Formula & Space group & System & Theory & Remark & Result \\
\hline
reaction Al(Me-amd)(CH3)2* → Al(Me-amd)(CH3)* + CH3* on Al-terminated RuAl(100) & - & Me-amd: N,N'-dimethylacetamidinate & RPBE//rev-vdW-DF2 & this method puts whole depositions too far uphill & reaction energy for separately adsorbed reactants and products -0.24 eV \\
W & Im$\bar{3}$m & phosphorus on a lattice site (P$_{W}$) & RPBE + defect scattering theory & spin-orbit coupling would change it & dρ_0/dc (c → 0) 10.7 μΩ cm per at.% \\
clean monoclinic WO$_{3}$(001) & - & ordered monolayer of the alcohol C18H38O (R-OH → RO* + H*, R = octadecyl, H* on a surface anion), 1.84 molecules per nm², 1 per cell & r2SCAN+rVV10 on rev-vdW-DF2 geometries & not checked against measurements; protons moved, so the layer isn't quite the equation's product & SAM formation energy per molecule vs the unfunctionalized surface and gas-phase precursor (negative if exothermic) -2.63 eV \\
H-covered In0.5Ga0.5P(001)-2×2 & - & band of the P-P stretch of PH2 bonded to P (mixed with the motion of the slab's own bonds; one mode per cell) at the reacting site after the step PH3(g) + H* → PH2* + H2(g) (at a surface P atom; with one H on each dimer), 1.3 nm² cell & rev-vdW-DF2 & the product may have lower forms & average interatomic distance in the bonds that stretch 2.206 Å \\
[Mn(C$_{3}$H$_{4}$N$_{2}$)(OH)(H$_{2}$O)$_{4}$]⁺ in aqueous solution & - & octahedral, sextet, ligand bound by 1 ring N, protonated at ring N; ligand, in any protonation state: pyrazole & ωB97M-V/SMD//B3LYP-D4 with 12 explicit outer waters & - & net intrinsic atomic orbital charge of the outer-sphere water molecules 0.18 e \\
gaseous CrF & - & name: chromium monofluoride & binary-encounter-Bethe (BEB) theory on Hartree-Fock orbitals with an ωB97M-V threshold & not checked against measurements; Hartree-Fock's electronic state may differ from DFT's & electron collisional ionisation rate coefficient in a Maxwellian plasma with kT_e = 2 eV 3.3e-16 m³/s; electron collisional ionisation rate coefficient in a Maxwellian plasma with kT_e = 3 eV 1.8e-15 m³/s; electron collisional ionisation rate coefficient in a Maxwellian plasma with kT_e = 5 eV 8.3e-15 m³/s; electron collisional ionisation rate coefficient in a Maxwellian plasma with kT_e = 10 eV 3.5e-14 m³/s \\
TaBr$_{5}$ + N$_{2}$H$_{4}$ → Ta(NH$_{2}$NH)Br$_{4}$ + HBr (gas-phase protonolysis) & - & - & r2SCAN-D4//ωB97X-D3(BJ) & the same calculation in ωB97M-V missed its lab check on activation energies & ΔH$_{TS}$ (298 K, singlet, step 1 of 2, vs. separated reactants) -32.7 kJ mol⁻¹ \\
NiSi & Pnma & nitrogen at an interstitial site (N$_{i}$), under 1 bar each of NH3 and H2, if no compound forms & RPBE on rescaled r2SCAN geometries & not checked against measurements & log₁₀ solubility of N (N/host atomic ratio) at 100 °C -36.3; log₁₀ solubility of N (N/host atomic ratio) at 400 °C -19.8; log₁₀ solubility of N (N/host atomic ratio) at 800 °C -11.9 \\
β-Ga2O3 & C2/m & Cu on Ga's site, charge 0, spin 1, on the Ga site with 6 O at a mean 2.00 Å, about Cs symmetry, nucleus: Cu with 6 O at 1.94 to 2.05 Å, part of the defect and with the most spin & DD-PBE0 on HSE06 geometries & not checked against measurements & ⁶³Cu NQCC (eQV_zz/h) 5.00 MHz \\
Cu & Fm-3m & free-standing 5.01 nm thick (100) film, 28 atomic layers, 300 K, current along [011], by projection on atomic spheres & r2SCAN & - & fraction of the ballistic conductance carried by surface states (more than 75% of their weight within 5 Å of the surface) 2 % \\
Si$_{2}$Cl$_{6}$ on clean monoclinic ZrO$_{2}$($\bar{1}$11) & - & coverage 0.75 per nm², intact & rev-vdW-DF2//r2SCAN+rVV10 & not checked against measurements; at best metastable, as a reacted form is lower in r2SCAN+rVV10 & adsorption energy (negative if bound) -1.68 eV \\
wurtzite AlN with Sc on 41.7% of the cation sites & - & (0001) film at +2% biaxial strain, one quasi-random Al28Sc20N48 cell & r2SCAN+rVV10 & not checked against measurements & cell length a 3.374 Å; lattice parameter c 4.791 Å \\
Ge-doped t-ZrO$_{2}$ (P42/nmc, 6.25% Ge on cation sites) & - & clamped to the polar phase's (111) plane at -2% biaxial strain, in its own lowest orientation, one quasi-random Zr30Ge2O64 cell & r2SCAN+rVV10 & this method missed its lab check & energy relative to the polar orthorhombic Pca2_1 film -45.8 meV per formula unit \\
amorphous InGaZnO$_{4}$ quenched at 3 K/ps & - & O atom (bonded to 1 In and 2 Ga; 3.58 Å from the defect) at an O vacancy (charge 0; the missing O was bonded to 1 In and 2 Ga; nearest metals Ga at 1.7 Å, In at 1.9 Å, Ga at 2.4 Å, In at 3.3 Å and Ga at 3.4 Å) & r2SCAN & not checked against measurements; a learned potential made the glass; with the core hole its sign may differ & initial-state ΔBE(O 1s) vs. the O mean in the defect-free film -0.01 eV; O 1s binding energy shift in the initial-state approximation, relative to the same atom without the defect -0.07 eV \\
pre-reaction complex of the gas-phase ligand exchange GaF$_{3}$ + AlH(CH$_{3}$)$_{2}$ → GaHF$_{2}$ + Al(CH$_{3}$)$_{2}$F & - & singlet & ωB97X-D3(BJ) & - & entropy minus the summed entropies of the isolated reactants, all at 1 bar and 298 K -165.3 J/(mol K); r(Ga–C) for the extra bond linking the two reactants 2.01 Å; bond order (Mayer) of the additional Ga···C bonding interaction between the reactants 0.83; sum of Hirshfeld charges on the atoms of the first reactant -0.22 e \\
reaction Al(EtCp)Cl* → AlCl* + (EtCp)* on Al/Ir-terminated IrAl(110) & - & - & rev-vdW-DF2 & - & Al-C bond length in the transition state (breaking bond) 2.46 Å; imaginary frequency of the transition state (magnitude, rigid slab) 95 cm^-1; Bader charge on the adsorbate in the transition state (net) 0.66 e; zero-point energy correction to the forward activation energy -0.03 eV \\
the aqueous half-reaction [RuF3(OH)(H2O)2] + H⁺ + e⁻ ⇌ [RuF3(H2O)3] & - & - & PBE0-D3(BJ)/SMD//B3LYP-D4 with no outer waters & the same calculation in ωB97M-V/SMD missed its lab check; the method's mean absolute error on like measurements is 0.38 V & standard potential E° vs. SHE 0.61 V \\
the reaction COOH* → CO2* + H* on Al-terminated Al3Ti(110) & - & - & harmonic transition-state theory on RPBE//rev-vdW-DF2 & further bonds break past the saddle & 200 °C forward rate constant, log10(k/s⁻¹) 4.6; 300 °C forward rate constant, log10(k/s⁻¹) 6.0; 400 °C forward rate constant, log10(k/s⁻¹) 7.0; log10 of the site-normalized backward rate constant in s⁻¹ at unit coverages, 300 °C 5.1 \\
gaseous AsF2Cl & - & name: chlorodifluoroarsine & PBE0-D3(BJ)//ωB97X-D3(BJ) & not checked against measurements & IE_ad 11.35 eV; electron affinity E(optimized neutral) − E(optimized anion) 1.27 eV; VDE of the anion 3.47 eV \\
lanthanum-doped wurtzite Al$_{0.67}$Sc$_{0.33}$N (8.33% of cation sites) & - & (0001) film at +3% biaxial strain, one quasi-random Al28Sc16La4N48 cell, uniform polarization reversal through the layered hexagonal structure & r2SCAN+rVV10 & - & average volume per cation in the transition-state structure 23.12 Å³; c/a ratio at the saddle point 1.324; theoretical E$_{g}$ (at the transition state) 1.48 eV \\
O-site F dopant in amorphous InGaZnO (In/Ga/Zn = 4/1/1) & - & at an O site originally bonded to In at 2.12 Å, In at 2.15 Å, In at 2.17 Å, In at 2.20 Å, Fermi level at the conduction band minimum, against ½F2 and ½O2 & HISS & a learned potential made the glass; not checked against measurements; one site in one model & defect formation energy, q = +1 -0.45 eV \\
Si-terminated IrSi(011) with one Ir atom 0.8 Å below the surface replaced by Hf & - & axes b < a < c & BEEF-vdW on rescaled rev-vdW-DF2 geometries & the same calculation in rev-vdW-DF2 missed its lab check on pure metals & substitution energy of Hf for Ir relative to bulk Hf and bulk Ir 0.43 eV \\
Ir & Fm-3m & Ir vacancy at the 1/2⟨110⟩ edge dislocation, Burgers vector 1/2⟨110⟩, line along ⟨112⟩, glide plane (111), one defect per 9.4 Å of line & PBEsol & the same calculation in r2SCAN missed its lab check in other metals & defect–dislocation interaction energy, with attraction counted as positive 0.98 eV \\
amorphous In-Zn-O with In:Zn = 1:2 & - & O atom (neighbours Zn at 1.97 Å (which has 4 O), Zn at 2.02 Å (4 O), In at 2.17 Å (4 O), In at 2.34 Å (6 O); 2.89 Å from the defect) at an O vacancy (charge +1; the missing O was bonded to 2 In and 2 Zn; nearest metals In at 2.0 Å, Zn at 2.3 Å, Zn at 2.5 Å, In at 2.7 Å and Zn at 3.2 Å) & LAK on r2SCAN geometries & not checked against measurements; a learned potential made the glass; it may ionize in a larger cell; this form is never the stable one in HSE06 & isotropic component of the ¹⁷O hyperfine tensor -65.2 MHz; ¹⁷O hyperfine tensor eigenvalue closest to zero -54.1 MHz; principal ¹⁷O hyperfine coupling constant of intermediate magnitude -54.3 MHz; largest-magnitude principal component of the oxygen-17 hyperfine interaction -87.4 MHz \\
amorphous In-Ga-Zn oxide (In:Ga:Zn = 1:3:6) & - & Ga atom (bonded to 4 O at 1.79 to 1.89 Å), defect-free, quenched sample 2 & r2SCAN with semicore states & such values missed their lab check; a learned potential made the glass & C_Q(⁷¹Ga) 22.4 MHz \\
clean (0001)-oriented α-Al$_{2}$O$_{3}$ surface & - & F atom (in F5Mo; bonded to Mo, and to Al of the surface; one of 3 alike) of the adsorbed product of the step MoF6 → MoF5* + F*, coverage 0.73 per nm² & r2SCAN ΔSCF on r2SCAN+rVV10 geometries & its lab check passed, but had no case like this; the product may have lower forms; less sure, as electrons probably drifted into a level that the hole pulls down & binding energy E$_{b}$ of the fluorine 1s level with respect to the vacuum level of the surface without adsorbates (calibrated to one measured line) 690.89 eV \\
the reaction SiICH3* → CH3* + SiI* on Si-terminated TaSi2(10-12) & - & - & rev-vdW-DF2 & this method missed its lab check; the surface itself rearranges & E$_{a}$ from the adsorbed reactant 0.84 eV \\
the gas-phase reaction vtms → Si(CH3)2(CHCH2) + CH3 & - & vtms: vinyltrimethylsilane, SiC5H12 & RPBE//PBE0-D3(BJ) & - & reaction enthalpy Δ$_{r}$H at T = 298 K 326.1 kJ mol⁻¹ \\
Cl atom elimination from WF$_{2}$Cl$_{4}$ upon gas-phase electron capture to leave the WF$_{2}$Cl$_{3}$⁻ anion & - & - & r2SCAN-D4//ωB97X-D3(BJ) & not checked against measurements & thermochemical onset at 0 K 0.02 eV \\
oxygen-deficient antipolar Pbca ZrO$_{2}$ with cation fractions of 6.25% Al and 6.25% Sc compensated by vacancies at 3.12% of the oxygen positions & - & stress-free, one quasi-random Zr28Al2Sc2O62 cell & r2SCAN+rVV10 & - & mean net Bader charge of Al 2.60 e; mean net Bader charge of Zr 2.68 e; mean net Bader charge of Sc 2.12 e; mean net Bader charge of O -1.36 e \\
magnesium- and germanium-codoped wurtzite AlN, with 16.7% and 16.7% of cation sites occupied, respectively & - & stress-free, one quasi-random Al32Mg8Ge8N48 cell & r2SCAN+rVV10 & - & longitudinal bulk acoustic wave velocity along the c axis, open circuit 9.94 km s⁻¹ \\
amorphous phase of Al$_{3}$Ni & - & melt-quenched & LDA on PBEsol geometries & not fully relaxed; a learned potential made the glass & DOS(E$_{F}$) 0.35 states/(eV atom); energy above the Pnma crystal 0.140 eV/atom \\